| Crystal | Method | Remark | Base-10 logarithm of the hole concentration per cm³ | Decimal logarithm of the compensation charge density in cm⁻³ | Supersaturation in energy terms [eV] |
|---|---|---|---|---|---|
| aluminum-doped 4H-SiC with a doping concentration of 10^19.9 cm⁻³, grown at 1800 °C, an anion share of 0.7 and a hydrogen pressure of 10^0 bar | r2SCAN | hydrogen from H2 or its compound with the anion, whichever gives it the lower chemical potential | 19.25 | 15.16 | -0.301 |